## SrLu2HfO6 in No. 146
r²SCAN results
energy of formation: -3.70 eV per atom

## Li5V2Mo3O10 in No. 2
r²SCAN+U+rVV10 results
energy of formation: -2.23 eV per atom

## KPaF6 in No. 67
r²SCAN+rVV10 results
energy of formation: -3.91 eV per atom

## Na2YSbS4 in P2/m
r²SCAN results
energy of formation: -1.45 eV per atom